Simulation summary

1. Sc4PdAu2Zn in R-3m: r2SCAN reflectance (450 nm) 31 %, reflectance (550 nm) 37 %, reflectance (633 nm) 48 %, reflectance (650 nm) 50 %
2. Mg2Co5GaB2 in P4/mbm, no. 127: r2SCAN reflectance (450 nm) 46 %, reflectance (550 nm) 47 %, reflectance (633 nm) 50 %, reflectance (650 nm) 51 %
3. Y3TeSe2 in P-3m1, no. 164: r²SCAN+rVV10 reflectance (450 nm) 10 %, reflectance (550 nm) 48 %, reflectance (633 nm) 65 %, reflectance (650 nm) 68 %
4. Y2Ni4IrAs3 in P-4m2, no. 115: r2SCAN reflectance (450 nm) 47 %, reflectance (550 nm) 49 %, reflectance (633 nm) 52 %, reflectance (650 nm) 52 %
5. La2ScAl2 in P4/mbm: r2SCAN reflectance (450 nm) 51 %, reflectance (550 nm) 53 %, reflectance (633 nm) 50 %, reflectance (650 nm) 50 %
6. Cu2Au4Zn3 in C2/m, no. 12: r2SCAN reflectance (450 nm) 53 %, reflectance (550 nm) 67 %, reflectance (633 nm) 82 %, reflectance (650 nm) 84 %
7. Pd8Al2Sn in C2/m, no. 12: r2SCAN reflectance (450 nm) 52 %, reflectance (550 nm) 58 %, reflectance (633 nm) 60 %, reflectance (650 nm) 61 %
8. L10 AgAu in P4/mmm, no. 123: r2SCAN reflectance (450 nm) 39 %, reflectance (550 nm) 89 %, reflectance (633 nm) 93 %, reflectance (650 nm) 93 %
9. Mg2Cu3In3 in P63/mcm, no. 193: r2SCAN reflectance (450 nm) 81 %, reflectance (550 nm) 79 %, reflectance (633 nm) 74 %, reflectance (650 nm) 75 %
10. YCu4ZnGa2 in R-3m: r2SCAN reflectance (450 nm) 49 %, reflectance (550 nm) 59 %, reflectance (633 nm) 77 %, reflectance (650 nm) 78 %
11. Fe2Ni9Rh in P4/mmm: r2SCAN reflectance (450 nm) 69 %, reflectance (550 nm) 67 %, reflectance (633 nm) 68 %, reflectance (650 nm) 68 %
12. Ca2AuIn in P4/mmm: r2SCAN reflectance (450 nm) 44 %, reflectance (550 nm) 53 %, reflectance (633 nm) 66 %, reflectance (650 nm) 69 %
13. Hf3SnB in Cmcm: r2SCAN reflectance (450 nm) 44 %, reflectance (550 nm) 47 %, reflectance (633 nm) 48 %, reflectance (650 nm) 48 %
14. CaPd2SbH in Cmcm, no. 63: r2SCAN reflectance (450 nm) 33 %, reflectance (550 nm) 32 %, reflectance (633 nm) 34 %, reflectance (650 nm) 34 %
15. La3Si2O in C2/c, no. 15: r2SCAN reflectance (450 nm) 43 %, reflectance (550 nm) 45 %, reflectance (633 nm) 42 %, reflectance (650 nm) 41 %
16. Gd2Rh2Cd in Immm, no. 71: r2SCAN reflectance (450 nm) 48 %, reflectance (550 nm) 47 %, reflectance (633 nm) 48 %, reflectance (650 nm) 49 %